First-principles data

The step edge parallel to [011] between (100) terraces of Pb (Fm$\bar{3}$m) (vicinal model: unreconstructed (9 $\bar{1}$ 1), single-height steps, terrace width = 15.7 Å) was studied in LDA on rescaled PBEsol geometries (remark: the same calculation in r2SCAN+rVV10 missed its lab check; not converged with the slab's thickness or the k-mesh), where its step formation energy E$_{step}$ per unit cell along the step equals 70 meV and its step energy per unit length equals 20.2 meV/Å.

Within DFT (PBEsol), the [$\bar{1}$2$\bar{1}$0] step (for a miscut toward (0001)) on the (10$\bar{1}$1) surface of Ru (P6$_{3}$/mmc) ((30$\bar{3}$4) vicinal slab, no reconstruction, step height 1 layer, terrace width 15.6 Å, short first interlayer spacing on the terrace, lowest-energy step-edge termination (PBEsol), minimum coordination number 7 at Ru) (remark: the same calculation in r2SCAN+rVV10 missed its lab check; depends on the convention for the terraces' area, here their perpendicular projection) is found to have a step formation energy E$_{step}$ per unit cell along the step of 396 meV and a step energy per unit length of 147.6 meV/Å.

The step edge parallel to [1$\bar{1}$0] between (110) terraces of Mo (Im$\bar{3}$m) (vicinal model: unreconstructed (5 5 $\bar{2}$), single-height steps, terrace width = 7.8 Å) was studied in LDA on rescaled PBEsol geometries (remark: the same calculation in r2SCAN+rVV10 missed its lab check), where its step formation energy E$_{step}$ per unit cell along the step equals 803 meV and its step energy per unit length equals 182.5 meV/Å.

Within DFT (PBEsol), the type-B close-packed step edge with a triangular microfacet on the N-terminated (111) face of TiN (Fm$\bar{3}$m) (unreconstructed single-layer step, vicinal (221) surface, terrace width 8.6 Å, most stable edge termination in PBEsol at mid-range chemical potentials, lowest-coordinated atom 3-fold N, deficit of 0.67 N atoms per period relative to bulk plus terraces) (remark: the same calculation in r2SCAN+rVV10 missed its lab check; the unreconstructed terrace may be unstable against steps) is found to have a step-edge formation energy per repeat (Δμ at the centre of the window between the elemental limits) of -601 meV, an E$_{step}$ per unit length (μ midway between the pure-element limits) of -202.0 meV/Å, a ledge energy per edge period in equilibrium with a pure titanium reservoir of -1897 meV and a ledge energy per edge period in equilibrium with a pure nitrogen reservoir of 694 meV.

The A-type step on the (111) surface of Ir (Fm$\bar{3}$m) (vicinal model: unreconstructed (223), single-height steps, terrace width = 11.0 Å) was studied in RPBE on rescaled PBEsol geometries (remark: the same calculation in r2SCAN+rVV10 missed its lab check), where its step formation energy E$_{step}$ per unit cell along the step equals 594 meV and its step energy per unit length equals 215.9 meV/Å.

Within RPBE on rescaled PBEsol geometries, the step along [1-10] on the (110) surface of NiAl (Pm-3m) (unreconstructed, one layer high, from the vicinal (2 2 -1) surface with terraces 5.7 Å wide, second lowest-energy edge termination in PBEsol at midway chemical potentials, whose least coordinated atom is Ni with 7 neighbours, with 0.5 fewer Al atoms per period than the crystal and its terraces would have) (remark: the same calculation in r2SCAN+rVV10 missed its lab check) is found to have a step-edge formation energy per repeat (Δμ at the centre of the window between the elemental limits) of 736 meV, an E$_{step}$ per unit length (μ midway between the pure-element limits) of 178.5 meV/Å, a ledge energy per edge period in equilibrium with a pure nickel reservoir of 414 meV and a ledge energy per edge period in equilibrium with a pure aluminum reservoir of 1058 meV.

Within LDA on rescaled PBEsol geometries, the step edge parallel to [1$\bar{1}$1] between (110) terraces of WSi$_{2}$ (C11b structure, unreconstructed, one layer high, from the vicinal (3 2 -1) surface with terraces 9.8 Å wide, lowest-energy edge termination in PBEsol at midway chemical potentials, whose least coordinated atom is Si with 5 neighbours, stoichiometric) (remark: the same calculation in r2SCAN+rVV10 missed its lab check) is found to have a step formation energy E$_{step}$ per unit cell along the step of 454 meV and a step energy per unit length of 100.7 meV/Å.

Within RPBE on rescaled PBEsol geometries, the step edge parallel to [1$\bar{1}$0] between (110) terraces of MoSi$_{2}$ (C11b structure, unreconstructed, one layer high, from the vicinal (1 1 -1) surface with terraces 7.8 Å wide, lowest-energy edge termination in PBEsol at midway chemical potentials, whose least coordinated atom is Si with 5 neighbours, with 1 more Si atom per period than the crystal and its terraces would have) (remark: the same calculation in r2SCAN+rVV10 missed its lab check; not converged with the slab's thickness or the k-mesh) is found to have a step-edge formation energy per repeat (Δμ at the centre of the window between the elemental limits) of 146 meV, an E$_{step}$ per unit length (μ midway between the pure-element limits) of 31.9 meV/Å, a ledge energy per edge period in equilibrium with a pure molybdenum reservoir of 495 meV and a ledge energy per edge period in equilibrium with a pure silicon reservoir of -204 meV.